Sb2Te5 (C2/m) / r2SCAN + spin-orbit coupling / valence-band spin splitting 0.00 meV / valence-band linear Rashba/Dresselhaus spin-splitting coefficient 0.00 eV Å / SOC-induced conduction-band spin splitting 0.00 meV / linear spin-splitting coefficient of the conduction band 0.00 eV Å
Sr2MgZn2Sn2(PO4)4 (P1) / r²SCAN / Vzz(Mg) -2.35 ×10²¹ V/m² / η of the EFG at Mg 0.84 / magnitude of e²qQ/h at the Mg site 11.3 MHz / highest ν_NQR(Mg) 3.07 MHz
Cs2InPu3O12 (C2/m, #12) / r2SCAN+U / total magnetic moment per atom 0.0 μ_B/atom
Ti4GeC2Bi (P-6m2, #187) / r²SCAN / 2p orbital population per C atom (occupied states) 3.4 / mean energy of the filled carbon 2p states measured from the Fermi level -3.71 eV / 6s orbital population per Bi atom (occupied states) 1.7 / mean energy of the filled bismuth 6s states measured from the Fermi level -12.01 eV / 6p orbital population per Bi atom (occupied states) 3.5
BaGeF6 (R-3) / r²SCAN / E(VB) − E(VB−1) 0.23 eV
YRu4P2 (P42/mnm, #136), recoil-free γ-ray resonance absorption by ruthenium-99 / r²SCAN / Ru Mössbauer isomer shift with respect to ruthenium metal -0.27 mm/s / quadrupolar coupling constant at the Ru nucleus -0.30 mm/s / Vzz(Ru) -3.94 ×10²¹ V/m² / η of the EFG at Ru 0.29
SrRhO3 (Cmcm) / r²SCAN / shear modulus μ 84.9 GPa / elastic modulus (E) 218 GPa / Poisson ratio (ν) 0.28 / ρ 6.55 g/cm^3 / bulk modulus (K) 163 GPa / A^U 0.42
Ag5In (R32, #155) / r²SCAN / closest Ag–Ag contact distance 2.93 Å / shortest Ag–In bond length 2.93 Å
Ba2CeReO6 (C2/m) / r2SCAN+U shifted to the HSE06 gap / refractive index at 589 nm nearly parallel to a* 2.74 / n at 589 nm along the indicatrix axis 44° from the crystallographic c axis 2.87 / n(589 nm) at 44° from the b axis 4.17
TBCCO-2234 (Tl-2234) / r²SCAN / ratio of bulk to shear moduli (K/G) 1.86 / longitudinal speed of sound 5.28 km s⁻¹ / vt 2.95 km s⁻¹ / average acoustic velocity 3.29 km s⁻¹ / Debye temperature 409 K / κL,min 1.1 W m-1 K-1
Sr2GaSnN (P21/m, #11) / r2SCAN+rVV10 / shear modulus μ 33.1 GPa / elastic modulus (E) 81.0 GPa / Poisson ratio (ν) 0.22 / ρ 4.96 g/cm^3 / bulk modulus (K) 47.6 GPa / A^U 0.29
NaMgAsO4 (Pnma, #62) / r²SCAN / E_form -2.1 eV/atom
La3ZnGa3Ge2 (P-62m, #189) / r²SCAN / dip position in the reflection spectrum 670 nm / dip reflectance 56 %
Pd8ZnAl2 (C2/m, #12) / r²SCAN / ε2^inter(3 eV) 10 / ε2^inter(5 eV) 5.3
Er2Mg3Ru (P4/mmm, #123) / r²SCAN / L* (CIELAB colour) 85 / CIELAB a* 1 / CIELAB b* (+ yellow, − blue) 1 / CIE 1976 a,b chroma 2
Tl2Sn3Te4 (C2/m) / r2SCAN+rVV10 / average Bader charge of Tl 0.38 e / average Bader charge of Sn 0.67 e / average Bader charge of Te -0.69 e
La2AgZn3Ga4 (P-4m2, #115) / r²SCAN / L* (CIELAB colour) 80 / CIELAB a* 0.00 / CIELAB b* (+ yellow, − blue) 1 / CIE 1976 a,b chroma 1
Cs2ZrO3 (caesium zirconate) (Cmcm, #63) / HSE06 / theoretical bandgap energy 5.4 eV
Li2Mg2(SO4)3 (Pbcn, #60) / r2SCAN shifted to the HSE06 gap / real part of the refractive index for E ∥ a at 589 nm 1.55 / n (E ∥ b, λ = 589 nm) 1.54 / c-axis refractive index at 589 nm 1.55
BaCu5GaP2 (P4/mmm, #123) / r²SCAN / volume-normalized absorption cross section of a small nanosphere in water (400–700 nm) 18 μm²/μm³ / volume-normalized absorption cross section of a small nanosphere in water (700–1350 nm) 9.7 μm²/μm³
Y2TiIr4Ge3 (P-4m2, #115) / r²SCAN / 4d orbital population per Y atom (occupied states) 2.0 / mean energy of the filled yttrium 4d states measured from the Fermi level -2.82 eV / 3d orbital population per Ti atom (occupied states) 2.8 / mean energy of the filled titanium 3d states measured from the Fermi level -2.40 eV / 5d orbital population per Ir atom (occupied states) 8.1 / mean energy of the filled iridium 5d states measured from the Fermi level -3.16 eV
Gd2ThP3 (Immm, #71) / r²SCAN / Vzz(Gd) -0.62 ×10²¹ V/m² / η of the EFG at Gd 0.94 / magnitude of e²qQ/h at the Gd site 19.1 MHz / highest ν_NQR(Gd) 10.9 MHz / Vzz(Th) 2.33 ×10²¹ V/m² / η of the EFG at Th 0.51
RbErZnS3 (Cmcm, #63) / r2SCAN+rVV10 / n-type DOS effective mass 0.80 m₀ / electron effective density of states (Nc) at 300 K 1.8e+19 cm⁻³ / energy separation to the next conduction band 0.31 eV / effective hole mass 0.84 m₀ / hole DOS effective mass 1.4 m₀ / Nv at 300 K 4.4e+19 cm⁻³
Ba3Pd7Sn2 (R-3m, #166) / r²SCAN / shortest Pd–Sn bond length 2.67 Å / closest Pd–Pd contact distance 2.83 Å / shortest Ba–Pd bond length 3.37 Å / shortest Ba–Sn bond length 3.42 Å